DFT (LDA) run on Ti3Cu4Si2 [P-62m], (10-10) surface, 20.9 Å film (remark: doubtful: it includes the strain energy of another functional's geometry) finished: surface energy = 2.5 J/m²
DFT-r2SCAN run on Sr2Ir3PtGa4 [P-4m2], Al substituting for Ga (site 1 of 3), 1 in 16 finished: lattice constant a = 4.292 Å, lattice constant c = 10.36 Å, mean distance from the doped site to its 4 nearest neighbours = 2.515 Å, change in volume per atom = -0.049 %
MACE-MPA-0+D3(BJ) (machine-learned potential) run on BiSbSe3 [Pmn2_1, no. 31], neutral Se monovacancy (site 3 of 6), 40-atom host supercell, chemical potentials taken from the elemental phases finished: formation energy = 1.8 eV
LAK run on Ga2AlN3 [Pm, no. 6], neutral Al on the Ga site (site 3 of 4), 24-atom host supercell, chemical potentials taken from the elemental phases (remark: doubtful: it includes the strain energy of another functional's geometry) finished: formation energy = -1.9 eV
DFT-PBEsol run on Ba2P [Cmce, no. 64], substitutional Cs impurity at the Ba site, 1-in-16 replacement finished: density of states within about 0.4 eV of the Fermi level = 0.634 states/eV per atom
DFT-HSE06 run on MgGaAlO4 [Cm, no. 8], neutral O monovacancy (site 3 of 6), supercell size: 28 atoms finished: theoretical widest gap near the Fermi level = 3.502 eV, theoretical gap between filled and empty levels = 3.502 eV
DFT-HSE06 run on akimotoite (MgSiO3) [R-3], Mn substituting for Si, 1 in 8 (remark: doubtful: it includes the strain energy of another functional's geometry) finished: substitution energy = 3.4 eV
DFT-r2SCAN run on ScCu4ZnAl2 [P4/mmm] finished: lattice constant a = 4.205 Å, lattice constant c = 6.248 Å
DFT-r2SCAN run on BaMg2Sb2 [I4/mmm], Ca substituting for Mg, 1 in 18 finished: lattice constant a = 4.599 Å, lattice constant c = 14.83 Å, mean distance from the doped site to its 8 nearest neighbours = 3.153 Å, change in volume per atom = 1.192 %
DFT-HSE06 run on YIrInGa4 [P4/mmm, no. 123] finished: density of states within about 0.4 eV of the Fermi level = 0.241 states/eV per atom
DFT-PBEsol run on Pd3Ag4 [Immm, no. 71] finished: formation energy = 0.0 eV per atom
HSEsol run on PoHgSe2 [C2/m], sheet, 2 layers finished: ionization energy = 5.3 eV